Within r2SCAN+rVV10, C5H6BrClN4 (C2/c) is found to have an energy above the ground-state hull of 236 meV atom⁻¹, a cohesive energy of 4.51 eV/atom and a theoretical density of 2.14 g/cm^3.